Computed values

Formula & Space group & Case & Method & Average volume per atom [Å³/atom] \\
\hline
monoclinic EuScAl$_8$ & C2/m & - & LDA & 18.9 \\
Mn3PtTe4 & C2/m & spins alternating (010) planes & PBEsol & 20.6 \\